DFT results

When a Sb_In center in cubic In3AlAs4 (space group P-43m) (chemically ordered alloy, elemental reservoirs (Δμi = 0 for all species)) is calculated with r2SCAN+rVV10 with HSE06 band edges (remark: not checked against measurements), the energy of defect formation with the Fermi level at the gap centre is 1.68 eV and the stable charge state q at midgap EF is 2 e.

We ran r2SCAN+rVV10 on an N atom (in C10H31N5Ta; bonded to 2 C and Ta, and to Ga of the surface) of reacted Ta(NMe2)5 (turned into C10H31N5Ta (with H from the slab, on Ga and O)) on amorphous InGaZnO4 with a surface OH density of 6.9 nm⁻² (coverage = 0.86/nm2) (remark: one small patch, and a learned potential made the glass; the surface is metastable, as it has a lower form; other products may be lower) and found that its smallest bonded N–C distance is 1.48 angstrom, its N-C bond length (max) is 1.49 angstrom, its N–Ta bond length is 2.42 angstrom, its r(N_ads–Ga_surf) is 1.98 angstrom and its Δz above the uppermost heavy atom of the adsorbate-free surface is 1.0 angstrom.

When an O atom (in C5H7O2; bonded to C, and to Zr of the surface) of reacted acetylacetone (enol) (split into C5H7O2 (on Zr) and H (on O)) on hydroxylated monoclinic ZrO2(-111), with 4.5 bridging OH per nm² (coverage 0.75 per nm²) is calculated with r2SCAN ΔSCF on r2SCAN+rVV10 geometries (remark: its lab check passed, but had no case like this; other products may be lower), the binding energy Eb of the oxygen 1s level with respect to the vacuum level of the surface without adsorbates (calibrated to one measured line) is 536.22 eV, the EB(O 1s) − EB(substrate O 1s) is 1.56 eV, the O 1s initial-state shift vs. the substrate line is 0.78 eV and the O 1s XPS shift due to final-state effects, measured from the substrate's own peak is 0.78 eV.

We ran rev-vdW-DF2 on CH2N* dissociation to CH2* + N* at the (111) surface of nickel and found that its C-N bond length in the transition state (breaking bond) is 1.90 angstrom, its magnitude of the imaginary frequency at the transition state in the rigid-slab approximation is 492 cm^-1, its net atomic Bader charges summed over the adsorbate in the transition state is -0.90 e and its ZPE correction to Ea,fwd is -0.12 eV.

We ran HSE06-D3(BJ)//r2SCAN+rVV10 with a ωB97M-V cluster correction on the etch step (*Ge)(*GeH)(*Si)Si(OH) + HBr(g) → (*Ge)(*GeH)SiBr(OH) + *SiH (HBr breaking the Si-Si back bond) on Si0.5Ge0.5(100), with OH on each dimer's Si and H on its Ge, on alternate sides of the row (at the Si that starts bonded to O at 1.66, Si at 2.36, Ge at 2.40 and Ge at 2.47 Å, whose 2.36 Å bond breaks, 1.22 nm² cell) (remark: r2SCAN+rVV10 missed its lab check on barriers; a lower path may exist; one random arrangement of the alloy; other bonds change too) and found that its activation energy from the adsorbed state is 1.33 eV, its barrier height relative to the separated reactants is 0.87 eV and its backward activation energy Ea,b is 1.58 eV.

When an O atom (bonded to 4 In at 2.14 to 2.40 Å) in amorphous mixed oxide of indium, gallium and zinc in the atomic proportions 10:1:1 (defect-free, melt-quenched sample 2) is calculated with DFT (r2SCAN) (remark: such values missed their lab check; a learned potential made the glass), the NQCC C_Q for ¹⁷O is 3.70 MHz and the quadrupolar asymmetry is 0.52.

When cubic boron arsenide (space group F-43m) ((111)[-1-12] shear loading, all other σij = 0) is calculated with DFT (PBEsol) (remark: not checked against measurements), the engineering shear strain γ at the ideal shear strength is 24.5 %.

When zinc blende Al0.83Sc0.17N with In on 8.33% of the cation sites (stress-free, one quasi-random Al36Sc8In4N48 cell) is calculated with DFT (PBEsol) (remark: not checked against measurements), the a lattice parameter is 4.503 angstrom.